Calculated properties

PBEsol on rescaled r2SCAN geometries gives a suspended 1.06 nm diameter [100]-oriented nanowire of tetragonal intermetallic Os2Al3 (#139) (20 atoms per unit cell, composition Al12Os8) (remark: not checked against measurements) a per-atom excess energy E_exc vs. bulk (0 K) of 0.871 eV per atom and an energy relative to bulk, normalised to the nominal surface area (T = 0 K) of 2.71 J m⁻².
PBEsol on rescaled r2SCAN geometries predicts that a freestanding (10-10) thin film (t = 1.61 nm) of hexagonal tantalum silicide (TaSi2) (#180) (23-layer slab, Si-terminated on both sides, outermost Si–Si interlayer spacing 0.66 Å before relaxation) (remark: not checked against measurements) has an energy ΔE above the bulk crystal at T = 0 K with diamond-phase Si as the reservoir for atoms in excess of stoichiometry of 0.235 eV per atom and a nominal-area surface energy γ (0 K, excess atoms at the chemical potential of bulk Si in the diamond structure) of 2.11 J m⁻².
GGA-PBEsol predicts that a freestanding (100) thin film (t = 2.94 nm) of cubic Ni (#225) (17-atomic-layer-thick film) (remark: not checked against measurements) has a per-atom excess energy E_exc vs. bulk (0 K) of 0.116 eV per atom and an energy relative to bulk, normalised to the nominal surface area (T = 0 K) of 2.63 J m⁻².
RPBE on rescaled r2SCAN geometries gives a freestanding (100) thin film (t = 1.5 nm) of cubic intermetallic Nb3Al (#223) (slab of 11 atomic layers ending in aluminum/niobium planes on both sides) (remark: not checked against measurements) an energy per atom relative to the bulk crystal at 0 K (excess atoms referenced to Al metal) of 0.256 eV per atom and a surface energy per nominal area at 0 K (excess atoms referenced to Al metal) of 1.72 J m⁻².
r²SCAN gives a free-standing 1 nm diameter [111] nanowire of ScAl (Pm-3m) (24 atoms per repeat, as Al12Sc12) (remark: not checked against measurements; partly reconstructed from the ideal cut; magnetic here, unlike the bulk, perhaps spuriously) a per-atom excess energy E_exc vs. bulk (0 K) of 0.698 eV per atom and an energy relative to bulk, normalised to the nominal surface area (T = 0 K) of 1.46 J m⁻².
RPBE on rescaled r2SCAN geometries predicts that a suspended 0.59 nm diameter [100]-oriented nanowire of cubic intermetallic OsAl (#221) (6 atoms per unit cell, composition Al3Os3) (remark: not checked against measurements) has a per-atom excess energy E_exc vs. bulk (0 K) of 1.510 eV per atom and an energy relative to bulk, normalised to the nominal surface area (T = 0 K) of 2.57 J m⁻².
r²SCAN predicts that a free-standing 0.97 nm diameter [110] nanowire of OsSi (Pm-3m) (24 atoms per repeat, as Os12Si12) (remark: not checked against measurements) has a per-atom excess energy E_exc vs. bulk (0 K) of 0.820 eV per atom and an energy relative to bulk, normalised to the nominal surface area (T = 0 K) of 2.50 J m⁻².
r²SCAN predicts that a freestanding (11-20) thin film (t = 1.07 nm) of hexagonal intermetallic Al3Ir (#194) (5-atomic-layer-thick film) (remark: not checked against measurements) has a per-atom excess energy E_exc vs. bulk (0 K) of 0.246 eV per atom and an energy relative to bulk, normalised to the nominal surface area (T = 0 K) of 1.38 J m⁻².